Simulation summary

At the DFT-HSE06 level, Re substituting for Se in free-standing monolayer 2H-WSe2 (remark: such sites, shapes and spins missed their lab check) shows a nearest-neighbor distance of the Re atom (to W) in the -1 charge state of 2.41 Å and a Q$_B$(Re) at q = -1 of -0.07 e.